First-principles data

Crystal	Space group	Method	Volume per atom [Å³ per atom]
TaNb3As2P2	Pmm2	r2SCAN meta-GGA	17